DFT results

formula & space group & method & m$_n$* parallel to the (001) plane [m_0] & electron effective mass m$_e$* along the c direction [m_0] \\
\hline
TlAcI & P$\bar{3}$m1, No. 164 & r2SCAN+rVV10 & 0.47 & 1.4 \\
Cu6TaNbTe8 & P-4m2 & r2SCAN+rVV10 & 1.1 & 0.91 \\
KLi6IrO6 & R-3m & DFT (r2SCAN) & 16 & 21 \\
PbRhTeO$_6$ & P$\bar{3}$1c, No. 163 & DFT (r2SCAN) & 5.4 & 8.6 \\